DFT results

TiCu2 [Fd-3m, No. 227], point defect Ta_Ti, 1-in-8 replacement by GGA-PBEsol (remark: doubtful) -> net spin magnetisation per cell 13.15 Bohr magnetons
chalcopyrite CdGeP2 [I-42d], Bi substituting for Ge, 1 in 10 by GGA-PBEsol -> net spin magnetisation per cell 0.926 Bohr magnetons, max. atomic spin moment ms 0.100 Bohr magnetons
LaFeAl2O6 [R3, No. 146], neutral point defect Fe_Al (site 2 of 2), 40-atom supercell by DFT-LDA (remark: not the ground state) -> net spin magnetisation per cell 25 Bohr magnetons, max. atomic spin moment ms 4.105 Bohr magnetons
B4P2AsSb [Pmm2, No. 25], neutral point defect V_B (next to 2 As and 2 P), 32-atom supercell by TM (remark: doubtful: the moment doesn't fit the electron count, so bands are partly filled on this k-mesh) -> net spin magnetisation per cell 1.806 Bohr magnetons, max. atomic spin moment ms 0.146 Bohr magnetons
strontium yttrium oxide (SrY2O4) [Fd-3m, No. 227], point defect Ca_Y, 1-in-8 replacement by DFT-LDA (remark: doubtful: the moment doesn't fit the electron count, so bands are partly filled on this k-mesh) -> net spin magnetisation per cell 0.707 Bohr magnetons, max. atomic spin moment ms 0.071 Bohr magnetons
MnZn3Te4 [P-42m], Bi substituting for Te, 1 in 16 by r2SCAN meta-GGA -> net spin magnetisation per cell 0.998 Bohr magnetons, max. atomic spin moment ms 4.300 Bohr magnetons
Ta3V3O13 [Cm, No. 8], point defect N_O (site 12 of 13), 1-in-26 replacement by GGA-PBEsol (remark: doubtful: it relaxed to a cell whose proportions differ from the given one's by over 8%) -> net spin magnetisation per cell 7 Bohr magnetons, max. atomic spin moment ms 1.050 Bohr magnetons
Ca3STe2 [P-3m1, No. 164], neutral point defect Li_i, 24-atom supercell by GGA-PBEsol (remark: doubtful: the moment doesn't fit the electron count, so bands are partly filled on this k-mesh) -> net spin magnetisation per cell 0.649 Bohr magnetons, max. atomic spin moment ms 0.024 Bohr magnetons
ordered In0.125Ga0.875P0.875As0.125 [Cm, No. 8], neutral point defect As_i, 32-atom supercell by r2SCAN meta-GGA -> net spin magnetisation per cell 1 Bohr magnetons, max. atomic spin moment ms 0.139 Bohr magnetons
VPt3S8 [P-3m1, No. 164], point defect Bi_Pt (site 1 of 2), 1-in-9 replacement by HSE06+D3(BJ) (remark: doubtful) -> net spin magnetisation per cell 4 Bohr magnetons
ordered In0.75Al0.25Sb [Amm2, No. 38], neutral point defect V_Sb (next to 2 Al and 2 In), 32-atom supercell by GGA-PBEsol (remark: doubtful: the moment doesn't fit the electron count, so bands are partly filled on this k-mesh) -> net spin magnetisation per cell 0.556 Bohr magnetons, max. atomic spin moment ms 0.072 Bohr magnetons
NaLi2AsO4 [Pmn21, No. 31], point defect Pt_Li, 25% Pt doping by GGA-PBEsol (remark: doubtful) -> net spin magnetisation per cell 0.181 Bohr magnetons, max. atomic spin moment ms 0.080 Bohr magnetons